Calculated properties

[RPA@r2SCAN] V [Fm-3m]: total energy with respect to the body-centered cubic phase = 180.6 meV per atom
[PET-OMAD-S (machine-learned potential)] orthorhombic Nb [Fddd]: total energy with respect to the body-centered cubic phase = 134.9 meV per atom